compound	space group	method	remark	calculated band gap [eV]
monoclinic VAlNd$_2$O$_6$	P2$_1$/c	HSE	4f levels left out	2.9
SrLaCu2O5	P4/mmm	HSE	-	1.1
Cs2Sc2US6	C2/m	HSE	-	2.5
monoclinic BiKGeS$_4$	P2$_1$/c	HSE	-	2.6